DFT results

According to LAK, interstitial F in an amorphous HfO2/amorphous SiO2 stack between TiN(001) electrodes with 1.7 extra O per nm² (2.0 Å from the electrode's outer plane at interface 2 (with the amorphous SiO2), 8.6×10¹³ per cm²) (remark: one site in one model) has a number of electrons transferred from the defect to the electrode (Bader) of -0.54 and a QTAIM atomic charge of F of -0.67 e.